| Compound | System | Functional | Remark | σ^2D along the metal–oxygen chain axis (positive if tensile) [N/m] | 2D stress along the halogen-bridged axis, positive if tensile [N/m] |
|---|---|---|---|---|---|
| monolayer of NbOBr2 isostructural with NbOI2 | uniaxially strained by +2% along the M–O chains, halogen-bridged direction fixed, relaxation started from a polar structure | r2SCAN meta-GGA | not checked against measurements | 1.74 | 0.11 |